Computed values

formula & space group & case & method & result \\
\hline
Ni2PtSi4 & R-3m, rhombohedral & at 3 GPa & OFR2 & electronic DOS in a window of about ±0.2 eV centered on the Fermi energy 0.266 states/eV per atom \\
AgW5 & Cmmm, orthorhombic & - & BLYP & electronic DOS in a window of about ±0.2 eV centered on the Fermi energy 0.925 states/eV per atom \\
Cr2SrC2 & I4/mmm, tetragonal & +1% biaxial strain in the (001) plane, other dimensions held & HSE06 & electronic DOS in a window of about ±0.2 eV centered on the Fermi energy 0.238 states/eV per atom; spin polarisation of the electronic states near the Fermi level 4.46 %; largest on-site spin moment 2.295 μB; strain energy 2.764 meV/atom; average in-plane stress (tensile positive) 2.812 GPa \\
AgLi & R-3m, rhombohedral & - & BEEF-vdW & electronic DOS in a window of about ±0.2 eV centered on the Fermi energy 0.333 states/eV per atom; average Fermi velocity 10.27 10⁵ m/s \\
Ta2N & P63/mmc & - & revTPSS & electronic DOS in a window of about ±0.2 eV centered on the Fermi energy 0.498 states/eV per atom \\
PbAlMn2 & I4mm, tetragonal & on the lattice of Mn2AlGe & AM05 & electronic DOS in a window of about ±0.2 eV centered on the Fermi energy 0.611 states/eV per atom; average Fermi velocity 2.053 10⁵ m/s \\
In2CuCa & Cmcm, orthorhombic & at 2 GPa & r²SCAN+SOC & electronic DOS in a window of about ±0.2 eV centered on the Fermi energy 0.273 states/eV per atom \\
PbO2 & I41/amd & +3% biaxial strain in the (100) plane & r2SCAN & electronic DOS in a window of about ±0.2 eV centered on the Fermi energy 0.609 states/eV per atom; strain energy 16.37 meV/atom; average in-plane stress (tensile positive) 5.070 GPa \\
Cu2LaSiAs & I4mm, tetragonal & - & AM05 & electronic DOS in a window of about ±0.2 eV centered on the Fermi energy 0.340 states/eV per atom \\
CaNiCu2 & R3m & - & r2SCAN & electronic DOS in a window of about ±0.2 eV centered on the Fermi energy 0.435 states/eV per atom; average Fermi velocity 5.798 10⁵ m/s \\
AlB2-type ZrB2 & - & +0.5% biaxial strain in the (10-10) plane & SCAN & electronic DOS in a window of about ±0.2 eV centered on the Fermi energy 0.099 states/eV per atom; strain energy 0.993 meV/atom; average in-plane stress (tensile positive) 3.001 GPa \\
Co2AuLa & R3m, rhombohedral & - & AM05 & electronic DOS in a window of about ±0.2 eV centered on the Fermi energy 0.710 states/eV per atom; average Fermi velocity 2.494 10⁵ m/s; spin polarisation of the electronic states near the Fermi level -38.15 %; largest on-site spin moment 1.530 μB \\
marcasite-type RuN2 & - & at 3 GPa & r2SCAN & electronic DOS in a window of about ±0.2 eV centered on the Fermi energy 0.336 states/eV per atom \\
GaZn3Ti2 & Pmm2, orthorhombic & - & vdW-DF3-opt2 & electronic DOS in a window of about ±0.2 eV centered on the Fermi energy 0.634 states/eV per atom \\
Sn2InMgBa & I-4m2, tetragonal & - & TASK & electronic DOS in a window of about ±0.2 eV centered on the Fermi energy 0.335 states/eV per atom \\
PdNi2Ge4 & R-3m & +3% biaxial strain in the (0001) plane & PBEsol & electronic DOS in a window of about ±0.2 eV centered on the Fermi energy 0.355 states/eV per atom; strain energy 20.86 meV/atom; average in-plane stress (tensile positive) 7.043 GPa \\
Au2In & I4/mcm & - & WC & electronic DOS in a window of about ±0.2 eV centered on the Fermi energy 0.277 states/eV per atom \\
Pd2Zn3 & R-3m & - & LDA & electronic DOS in a window of about ±0.2 eV centered on the Fermi energy 0.203 states/eV per atom \\
CuLaAs2 & R-3m, rhombohedral & - & TM & electronic DOS in a window of about ±0.2 eV centered on the Fermi energy 0.492 states/eV per atom \\
InTi2YC & P4/mmm, tetragonal & - & WC & electronic DOS in a window of about ±0.2 eV centered on the Fermi energy 0.829 states/eV per atom \\
Ag3CuTi2 & P-6m2, hexagonal & - & HSE06 & electronic DOS in a window of about ±0.2 eV centered on the Fermi energy 0.579 states/eV per atom \\
RhHf3 & Fm-3m, cubic & on the lattice of Nb3Rh & MS2 & electronic DOS in a window of about ±0.2 eV centered on the Fermi energy 1.073 states/eV per atom; average Fermi velocity 4.336 10⁵ m/s \\
Ru2ZrHfSb2 & P-4m2, tetragonal & - & WC & electronic DOS in a window of about ±0.2 eV centered on the Fermi energy 1.326 states/eV per atom \\
T′-PdLa2O4 & I4/mmm, tetragonal & - & r²SCAN+rVV10 & electronic DOS in a window of about ±0.2 eV centered on the Fermi energy 0.452 states/eV per atom \\
Pb4Si3C & P3m1, trigonal & - & OFR2 & electronic DOS in a window of about ±0.2 eV centered on the Fermi energy 0.251 states/eV per atom \\
V5Ge & Cmmm & on the lattice of Nb5Ge & TPSS & electronic DOS in a window of about ±0.2 eV centered on the Fermi energy 1.289 states/eV per atom \\
Ga & Cmcm, orthorhombic & at 6 GPa & LDA+SOC & electronic DOS in a window of about ±0.2 eV centered on the Fermi energy 0.333 states/eV per atom; average Fermi velocity 14.18 10⁵ m/s \\
MoWTaTi & Cmm2, orthorhombic & - & SG4 & electronic DOS in a window of about ±0.2 eV centered on the Fermi energy 1.108 states/eV per atom; average Fermi velocity 3.753 10⁵ m/s; free-carrier plasma energy averaged over all directions 6.416 eV; orientationally averaged ρλ figure of merit 6.521 10⁻¹⁶ Ω m² \\
AgAuScY & P4mm, tetragonal & - & HSE06 & electronic DOS in a window of about ±0.2 eV centered on the Fermi energy 0.554 states/eV per atom; average Fermi velocity 5.622 10⁵ m/s \\
SnSi3 & Pmma & -1% uniaxial strain along [001] & r2SCAN & electronic DOS in a window of about ±0.2 eV centered on the Fermi energy 0.087 states/eV per atom; strain energy 0.741 meV/atom; uniaxial tensile stress (negative in compression) -1.019 GPa \\
HfGe2 & Fddd, orthorhombic & on the lattice of TiGe2 & PBEsol & electronic DOS in a window of about ±0.2 eV centered on the Fermi energy 0.273 states/eV per atom \\
Zn4MoTa & F-43m, cubic & - & revTPSS & electronic DOS in a window of about ±0.2 eV centered on the Fermi energy 0.416 states/eV per atom \\